{"compound": "CdPb3Sn2Se6", "space_group": "Pm", "system": "at 3 GPa", "method": "DFT (r2SCAN)", "remark": "without LO-TO splitting", "highest phonon wavenumber at q = 0 (without LO–TO splitting) [cm-1]": 171}
{"compound": "Cu2 Se1", "space_group": "P4_32_12", "method": "DFT (r2SCAN)", "remark": "without LO-TO splitting", "highest phonon wavenumber at q = 0 (without LO–TO splitting) [cm-1]": 240}
{"compound": "BaPbS2", "space_group": "Pm", "method": "DFT (PBEsol)", "remark": "without LO-TO splitting", "highest phonon wavenumber at q = 0 (without LO–TO splitting) [cm-1]": 205}
{"compound": "Hg2 Se1 Te4 Zn3", "space_group": "R3m", "method": "DFT (r2SCAN)", "remark": "without LO-TO splitting", "highest phonon wavenumber at q = 0 (without LO–TO splitting) [cm-1]": 190}
{"compound": "AuPt2Zn", "space_group": "P4/mmm", "method": "DFT (r2SCAN)", "remark": "without LO-TO splitting", "highest phonon wavenumber at q = 0 (without LO–TO splitting) [cm-1]": 181}
{"compound": "Ag1 Ti1", "space_group": "Pm-3m", "method": "optB86b-vdW", "remark": "without LO-TO splitting", "highest phonon wavenumber at q = 0 (without LO–TO splitting) [cm-1]": 175}
{"compound": "ordered Hg0.6Cd0.4Se", "space_group": "R3m", "system": "in the Hg3Zn2Se5 lattice", "method": "DFT (PBEsol)", "remark": "without LO-TO splitting", "highest phonon wavenumber at q = 0 (without LO–TO splitting) [cm-1]": 214}
{"compound": "C3 Hf1 Ti5", "space_group": "P31m", "method": "PET-OMAD-S (machine-learned potential)", "remark": "without LO-TO splitting", "highest phonon wavenumber at q = 0 (without LO–TO splitting) [cm-1]": 675}